We ran r²SCAN on cubic SrTiO3 (Pm-3m) with Si on 3.7% of the Ti sites (6.2×10²⁰ cm⁻³) (periodic array of neutral dopants, at the undoped r2SCAN lattice) (remark: not checked against measurements) and found that its mean linear lattice strain if the cell were freed is -0.231 %, its linear lattice strain per dopant density is -3.71 Å³ and its calculated change in the band gap from the dopants' lattice strain alone is 0.016 eV.
We ran r²SCAN on GaSb (F-43m) with Si replacing 1.56% of the Sb atoms (2.7×10²⁰ cm⁻³) (periodic dopants (q = 0), undoped r2SCAN+rVV10 cell) and found that its mean linear lattice strain if the cell were freed is -0.152 % and its linear lattice strain per dopant density is -5.54 Å³.
We ran r²SCAN on 3C-SiC (F-43m) with Pb on 6.25% of the Si sites (3.0×10²¹ cm⁻³) (periodic array of neutral dopants, at the undoped r2SCAN lattice) (remark: not checked against measurements) and found that its mean linear lattice strain if the cell were freed is 1.279 %, its linear lattice strain per dopant density is 4.23 Å³ and its calculated change in the band gap from the dopants' lattice strain alone is 0.025 eV.
When CdTe (F-43m) with Sb replacing 6.25% of the Te atoms (9.0×10²⁰ cm⁻³) (periodic dopants (q = 0), undoped r2SCAN+rVV10 cell) is calculated with r²SCAN (remark: not checked against measurements), the mean linear lattice strain if the cell were freed is -0.068 %, the linear lattice strain per dopant density is -0.75 Å³ and the calculated change in the band gap from the dopants' lattice strain alone is 0.007 eV.
When ZnSe (F-43m) with Al on 1.56% of the Zn sites (3.4×10²⁰ cm⁻³) (periodic array of neutral dopants, at the undoped r2SCAN lattice) is calculated with r²SCAN (remark: not checked against measurements), the mean linear lattice strain if the cell were freed is 0.156 %, the linear lattice strain per dopant density is 4.53 Å³ and the calculated change in the band gap from the dopants' lattice strain alone is -0.020 eV.
We ran r²SCAN on P63mc AlN containing 3.0×10²¹ cm⁻³ of C_Al substitutional defects (6.25% of Al sites) (periodic array of neutral dopants, at the undoped r2SCAN lattice, site symmetry m) (remark: not checked against measurements) and found that its mean linear lattice strain if the cell were freed is -0.546 %, its lattice strain along c if the cell were freed is -1.116 %, its lattice strain perpendicular to c if the cell were freed is -0.261 %, its linear lattice strain per dopant density is -1.82 Å³ and its calculated change in the band gap from the dopants' lattice strain alone is 0.104 eV.
We ran r²SCAN on heavily Zn-doped Si3Ge (P-4m2) with 6.25% substitution on the Ge sublattice (7.5×10²⁰ cm⁻³) (long-range-ordered alloy, regularly spaced neutral dopants, constrained to the pristine r2SCAN cell) (remark: not checked against measurements) and found that its mean linear lattice strain if the cell were freed is -0.020 %, its lattice strain along c if the cell were freed is 0.278 %, its lattice strain perpendicular to c if the cell were freed is -0.168 %, its linear lattice strain per dopant density is -0.26 Å³ and its calculated change in the band gap from the dopants' lattice strain alone is -0.024 eV.
When heavily Zn-doped InAlP2 (P-4m2) with 3.12% substitution on the In sublattice (3.4×10²⁰ cm⁻³) (long-range-ordered alloy, regularly spaced neutral dopants, constrained to the pristine r2SCAN cell) is calculated with r²SCAN (remark: not checked against measurements), the mean linear lattice strain if the cell were freed is -0.126 %, the lattice strain along c if the cell were freed is 0.037 %, the lattice strain perpendicular to c if the cell were freed is -0.207 %, the linear lattice strain per dopant density is -3.69 Å³ and the calculated change in the band gap from the dopants' lattice strain alone is -0.015 eV.
We ran r2SCAN+rVV10 on MoS2 (2H polytype, P63/mmc) containing 5.8×10²⁰ V atoms per cm³ on 3.12% of its Mo lattice sites (bulk layered solid, periodic dopant array in the neutral charge state, lattice constrained to that of the undoped solid (r2SCAN+rVV10)) (remark: not checked against measurements) and found that its mean linear lattice strain if the cell were freed is -0.179 %, its lattice strain along c if the cell were freed is -0.723 %, its lattice strain perpendicular to c if the cell were freed is 0.093 %, its linear lattice strain per dopant density is -3.11 Å³ and its calculated change in the band gap from the dopants' lattice strain alone is -0.041 eV.
When Zn2SnO4 (P4122) with 12.5% of the Zn sites occupied by Ce (3.1×10²¹ cm⁻³) (supercell with periodic neutral dopants, first shell 4 O, lattice vectors of the undoped host (r2SCAN)) is calculated with r²SCAN (remark: not checked against measurements), the mean linear lattice strain if the cell were freed is 2.151 %, the lattice strain along c if the cell were freed is 2.283 %, the lattice strain perpendicular to c if the cell were freed is 2.085 %, the linear lattice strain per dopant density is 6.97 Å³ and the calculated change in the band gap from the dopants' lattice strain alone is -0.271 eV.
When InAs (F-43m) with Sb replacing 1.56% of the As atoms (2.8×10²⁰ cm⁻³) (periodic dopants (q = 0), undoped r2SCAN+rVV10 cell) is calculated with r²SCAN (remark: not checked against measurements), the mean linear lattice strain if the cell were freed is 0.113 %, the linear lattice strain per dopant density is 4.08 Å³ and the calculated change in the band gap from the dopants' lattice strain alone is -0.019 eV.
When 2H-MoS2 (P63/mmc) with Zr on 4.17% of the Mo sites (7.7×10²⁰ cm⁻³) (bulk layered crystal, periodic array of neutral dopants, at the undoped r2SCAN+rVV10 lattice) is calculated with r2SCAN+rVV10 (remark: not checked against measurements), the mean linear lattice strain if the cell were freed is 0.132 %, the lattice strain along c if the cell were freed is -1.032 %, the lattice strain perpendicular to c if the cell were freed is 0.714 %, the linear lattice strain per dopant density is 1.72 Å³ and the calculated change in the band gap from the dopants' lattice strain alone is -0.068 eV.
When CdTe (F-43m) with I replacing 1.56% of the Te atoms (2.3×10²⁰ cm⁻³) (periodic dopants (q = 0), undoped r2SCAN+rVV10 cell) is calculated with r²SCAN (remark: not checked against measurements), the mean linear lattice strain if the cell were freed is 0.179 %, the linear lattice strain per dopant density is 7.94 Å³ and the calculated change in the band gap from the dopants' lattice strain alone is -0.017 eV.
When Mn-substituted InGaZnO4 (R3m, 11.1% of the Zn sublattice, 1.4×10²¹ cm⁻³) (Ga and Zn each in their own layers, periodic dopant array in the neutral charge state, lattice constrained to that of the undoped crystal (r2SCAN)) is calculated with r²SCAN (remark: not checked against measurements), the mean linear lattice strain if the cell were freed is 0.124 %, the lattice strain along c if the cell were freed is 0.130 %, the lattice strain perpendicular to c if the cell were freed is 0.122 %, the linear lattice strain per dopant density is 0.91 Å³ and the calculated change in the band gap from the dopants' lattice strain alone is -0.015 eV.
When Si3Ge (P-4m2) with Pb on 12.5% of the Ge sites (1.5×10²¹ cm⁻³) (ordered alloy, periodic array of neutral dopants, at the undoped r2SCAN lattice) is calculated with r²SCAN (remark: not checked against measurements), the mean linear lattice strain if the cell were freed is 0.652 %, the lattice strain along c if the cell were freed is 0.675 %, the lattice strain perpendicular to c if the cell were freed is 0.641 %, the linear lattice strain per dopant density is 4.33 Å³ and the calculated change in the band gap from the dopants' lattice strain alone is 0.042 eV.